PET-MAD-S 1.6 (machine-learned potential) gives Hf5SiN8 [I-4] (at a pressure of 2 GPa) a volume per atom of 12.6 A^3/atom.